ZnCo3Fe8O16 (space group Cm, monoclinic)
functional: r²SCAN+U
mean atomic volume: 10.6 Å^3/atom

ZnBeGe2N4 (space group I-4, tetragonal)
functional: HSE
hole Fermi surface complexity factor (HSE06): 3.2
m_h* in the lightest direction (HSE06): 0.81 m_e
largest eigenvalue of the HSE06 hole effective mass tensor: 0.99 m_e
smallest HSE06-calculated vertical energy distance from the hole band to the next band near the VB edge: 0.01 eV
assured hole complexity factor calculated with the HSE06 hybrid functional: 3.2
assured hole DOS mass m_dh calculated with the HSE06 hybrid functional: 1.89 m_e

La10Sn4O3 (space group I4/mmm, tetragonal)
functional: r²SCAN
surface energy for the energetically favored orientation and termination: 0.60 J/m^2
Φ (lowest-energy face, lowest-energy termination): 2.72 eV

Sc23MoSe24S24 (space group P1, triclinic)
functional: r²SCAN
rigidity modulus: 31 GPa
Young's modulus: 79 GPa

NiSb2O4 (space group P42/mbc)
functional: HSE
net magnetic moment μ: 0.00 μB per atom

Zr3WN6 (space group Iba2, orthorhombic)
functional: HSE
calculated min. direct gap: 2.43 eV
calculated SOC-corrected band gap: 2.39 eV

CrGa15Si8Te8 (space group C2, monoclinic)
functional: r²SCAN+rVV10
maximum magnetic moment on an individual atom: 3.15 μ_B
magnetization: 0.00 T
lowest energy among non-FM spin configurations, referenced to FM: -3 meV per magnetic atom

K3Bi2I6Br3 (space group P21/c, monoclinic)
functional: r²SCAN+rVV10
mean atomic volume: 39.8 Å^3/atom

Cd4BeTe5 (space group I-4, tetragonal), substitutional sodium impurity at the cadmium site (Na_Cd)
functional: r²SCAN+rVV10, against HSE06's band edges
depth of the defect's deepest level from the nearer band edge: 0.17 eV
dopant acceptor level above the VBM: 0.17 eV

NiAsO3 (space group P-31m, trigonal)
functional: r²SCAN+U+rVV10
formation energy: -1.28 eV per atom

Ga3(BN4O12)(NO2)4(NO3)12 (space group I-4, tetragonal)
functional: HSE06+D3
mean atomic volume: 13.1 Å^3/atom

γ-Ba4Ta2O9 (space group P63/m, hexagonal)
functional: r²SCAN
formation energy: -3.23 eV per atom

Zn2WO4 (space group C2/c, monoclinic)
functional: PBE0
calculated min. direct gap: 2.78 eV
calculated density: 6.60 g/cm3
energy relative to competing phases: 110 meV/atom

HfTiPd6 (space group P63/mmc, hexagonal)
functional: MS2
calculated density: 11.94 g/cm3
DOS at the Fermi level: 0.21 per eV per atom

CuNb2CS2 (space group P3m1, trigonal)
functional: GGA-PBEsol
mean atomic volume: 14.3 Å^3/atom

CuInGeSe4 (space group I-4, tetragonal)
functional: HSE
calculated band gap: 1.58 eV
measured: CuInGeSe4 (tetragonal): band gap = 1.26 eV

NaTaS2 (space group P63/mmc, hexagonal)
functional: r²SCAN
calculated density: 6.28 g/cm3
energy relative to competing phases: -34 meV/atom

K2ZnF4 (space group I4/mmm), (001) surface
functional: r²SCAN+rVV10
ionization potential (IP): 5.52 eV

Fe8Ni (space group C2/m), (001) surface
functional: r²SCAN
surface energy σ: 2.59 J/m^2

Mo2C (space group Pbcn), (121) surface
functional: r²SCAN
work function Φ: 4.65 eV
measured: Mo2C (phase not stated): work function = 4.74 eV

ZrNbGa (space group P63/mmc, hexagonal)
functional: r²SCAN
calculated density: 7.67 g/cm3
energy relative to competing phases: 60 meV/atom
energy of cohesion: 5.44 eV per atom
DOS at the Fermi level: 0.42 per eV per atom

CaPrAlO4 (space group I4mm, tetragonal)
functional: derived from HSE06, and from the study of doping limits (r²SCAN, against HSE06's band edges)
Fermi energy range ΔE_F between the two doping limits: 3.17 eV

Ga8BiAs7 (space group F-43m, cubic)
functional: HSEsol
net magnetic moment μ: 0.00 μB per atom

Hf(CN2)2 (010) surface (space group Pbcn, orthorhombic)
functional: r²SCAN+rVV10
semilocal electron affinity χ = E_vac − E_C: 3.66 eV
depth of the valence band maximum below the vacuum level in semilocal DFT: 6.99 eV

AlTaO4 (space group Cmmm, orthorhombic)
functional: r²SCAN, harmonic
softest optical mode frequency at the Γ point (r2SCAN, negative for an unstable mode): 102 cm⁻¹
highest q = 0 phonon frequency from the analytic part of the r2SCAN dynamical matrix: 859 cm⁻¹
min. cell-doubling phonon freq. (r2SCAN, imaginary as negative): -17 cm⁻¹
frequency of the leading phonon instability in r²SCAN (negative, 0 if no mode is unstable): -17 cm⁻¹
ω_max (r2SCAN): 868 cm⁻¹

In2O(PO4) (space group P-1, triclinic)
functional: r²SCAN
calculated density: 5.64 g/cm3
energy relative to competing phases: -16 meV/atom
energy of cohesion: 4.90 eV per atom

YAg4Al2 (space group I4/mmm, tetragonal), neutral aluminum vacancy defect (Vac_Al)
functional: r²SCAN
vacancy-induced Δμ_tot: 0.00 μ_B

LiNb15N16 (space group Fmm2, orthorhombic), Li in dilute solid solution
functional: r²SCAN
enthalpy of solution of the dopant: -0.80 eV
dopant ΔH_sol at saturation: 0.97 eV
ΔV per solute atom: -2.9 Å^3
vacancy–solute binding energy E_b: 0.15 eV

β-Rb2C2O4
functional: r²SCAN
hole polaron level depth (ε_pol − E_VBM): 3.29 eV
self-trapped hole (STH) binding energy: 1.312 eV

Nd5GaBi3 (10-10) surface (space group P63/mcm, hexagonal)
functional: RPBE
non-dissociative CO2 adsorption energy with the RPBE functional: -1.16 eV

Fe4CoSiB2 (105) surface (space group I4/mcm, tetragonal)
functional: r²SCAN
surface energy σ: 2.42 J/m^2

Ag2SnTe2Se (space group Cmc21, orthorhombic)
functional: HSE06 with spin-orbit coupling where it matters, at 300 K
density of states effective mass of holes calculated with the HSE06 hybrid functional: 0.68 m_e